Formula, Space group, Case, Functional, Remark, Result
beta-Ga₂O₃, #12, "H-vacancy pair (Hᵢ–V_Ga), on the Ga site with 4 O neighbours at a mean 1.84 Å, net spin 1 μB at charge -1 and 0 μB at charge -2, in a metastable form at charge -1", HISS, "such barriers missed their lab check, and real ones can be far lower", "classical electron capture barrier at charge -1 from the configuration coordinate diagram 0.48 eV; ΔEb for e⁻ capture (Marcus), initial charge state -1 0.52 eV"
InGaZnO₄, #10, "Sn-Li pair (SnIn–LiZn), with its cations ordered, on the In site with 6 O neighbours at a mean 2.19 Å, net spin 2 μB at charge +2 and 1 μB at charge +1", HISS, "the pair isn't bound at some charges; from an extrapolated curve; such barriers missed their lab check, and real ones can be far lower", "classical electron capture barrier at charge +2 from the configuration coordinate diagram 0.82 eV; ΔEb for e⁻ capture (Marcus), initial charge state +2 1.00 eV; Marcus barrier height for hole trapping at the defect with charge +1 0.14 eV"
diamond cubic Si, -, "O-S pair (Oᵢ–S_Si), net spin 0 μB at charge +2 and 1 μB at charge +1", r2SCAN, "such barriers missed their lab check, and real ones can be far lower", "classical hole trapping barrier from configuration-coordinate potential energy curves, defect charge +1 before capture 0.00 eV; Marcus barrier height for hole trapping at the defect with charge +1 0.00 eV"
alpha-Al2O3, R-3c, "Y on Al's site next to a vacancy of O, net spin 1 μB at charge +3 and 0 μB at charge +2", HISS, "such barriers missed their lab check, and real ones can be far lower", "classical hole trapping barrier from configuration-coordinate potential energy curves, defect charge +2 before capture 0.11 eV; Marcus barrier height for hole trapping at the defect with charge +2 0.12 eV"
monoclinic HfO2, P21/c, "S on O's site next to interstitial H, on the O site with 3 Hf neighbours at a mean 2.08 Å, net spin 1 μB at charge +2 and 0 μB at charge +1", DD-r²SCAN, "it has rearranged away from the named sites; one charge is never the lowest (negative U); such barriers missed their lab check, and real ones can be far lower", "classical electron capture barrier at charge +2 from the configuration coordinate diagram 1.53 eV; ΔEb for e⁻ capture (Marcus), initial charge state +2 2.27 eV"
zinc-blende CdTe, F-43m, "Cu on Cd's site, net spin 1 μB at charge 0 and 0 μB at charge -1", HSE06, "such barriers missed their lab check, and real ones can be far lower", classical electron capture barrier at charge 0 from the configuration coordinate diagram 1.80 eV
wurtzite AlN, #186, "H-B pair (Hᵢ–B_Al), net spin 1 μB at charge 0 and 0 μB at charge -1, in a metastable form at charge 0", r2SCAN, "one charge is never the lowest (negative U); such barriers missed their lab check, and real ones can be far lower", "classical electron capture barrier at charge 0 from the configuration coordinate diagram 2.37 eV; classical hole trapping barrier from configuration-coordinate potential energy curves, defect charge -1 before capture 0.23 eV; Marcus barrier height for hole trapping at the defect with charge -1 0.11 eV"
monoclinic ZrO₂, -, "Sc-on-Zr substitution (ScZr), net spin 2 μB at charge +1 and 1 μB at charge 0, in a metastable form at charge 0", HSE06, "the same atoms are lower as another defect; the host also self-traps holes; from an extrapolated curve; such barriers missed their lab check, and real ones can be far lower", "classical hole trapping barrier from configuration-coordinate potential energy curves, defect charge 0 before capture 0.11 eV; Marcus barrier height for hole trapping at the defect with charge 0 0.10 eV"
wurtzite GaN, P63mc, "Cd on Ga's site next to Zn on Ga's site, net spin 1 μB at charge -1 and 0 μB at charge -2, in a metastable form at charge -2", DD-r²SCAN, "the pair isn't bound at some charges; from an extrapolated curve; such barriers missed their lab check, and real ones can be far lower", "classical hole trapping barrier from configuration-coordinate potential energy curves, defect charge -2 before capture 1.25 eV"
α-quartz SiO₂, #154, "Sn-Al pair (SnSi–AlSi), net spin 1 μB at charge 0 and 0 μB at charge -1", DD-r²SCAN, "the pair isn't bound at some charges; from an extrapolated curve; such barriers missed their lab check, and real ones can be far lower", "classical hole trapping barrier from configuration-coordinate potential energy curves, defect charge -1 before capture 0.78 eV"
4H-SiC, P63mc, "vanadium (V, which isn't a vacancy) on Si's site next to a vacancy of C, on the hexagonal site of C and the hexagonal site of Si, net spin 0 μB at charge -1 and 1 μB at charge -2, in a metastable form at charge -2", HISS, "from an extrapolated curve; such barriers missed their lab check, and real ones can be far lower", classical electron capture barrier at charge -1 from the configuration coordinate diagram 0.08 eV
rock-salt MgO, -, "Ga-on-Mg substitution (GaMg), net spin 0 μB at charge +1 and 1 μB at charge 0", DD-r²SCAN, "one charge is never the lowest (negative U); from an extrapolated curve; such barriers missed their lab check, and real ones can be far lower", "classical electron capture barrier at charge +1 from the configuration coordinate diagram 0.04 eV; ΔEb for e⁻ capture (Marcus), initial charge state +1 0.05 eV"
anatase TiO₂, -, "Fe-on-Ti substitution (FeTi), net spin 3 μB at charge +1 and 4 μB at charge 0", HISS, "the same atoms are lower as another defect; the host also self-traps holes; from an extrapolated curve; such barriers missed their lab check, and real ones can be far lower", "classical hole trapping barrier from configuration-coordinate potential energy curves, defect charge 0 before capture 0.00 eV"
cubic GaSb, -, "Sb-site vacancy (VSb), net spin 0 μB at charge +1 and 1 μB at charge 0", HISS, "one charge is never the lowest (negative U); the carrier changes its orbital on the way; one vibration describes it poorly; from an extrapolated curve; such barriers missed their lab check, and real ones can be far lower", classical electron capture barrier at charge +1 from the configuration coordinate diagram 0.00 eV
c-BN, -, "Cr-on-B substitution (CrB), net spin 4 μB at charge -1 and 5 μB at charge -2", HISS, "such barriers missed their lab check, and real ones can be far lower", "classical electron capture barrier at charge -1 from the configuration coordinate diagram 0.02 eV; ΔEb for e⁻ capture (Marcus), initial charge state -1 0.02 eV"
Cu2O, Pn-3m, "interstitial H, net spin 0 μB at charge +1 and 1 μB at charge 0, in a metastable form at charge 0", HSE06, "one vibration describes it poorly; from an extrapolated curve; such barriers missed their lab check, and real ones can be far lower", "classical electron capture barrier at charge +1 from the configuration coordinate diagram 0.00 eV; ΔEb for e⁻ capture (Marcus), initial charge state +1 0.01 eV; Marcus barrier height for hole trapping at the defect with charge 0 0.12 eV"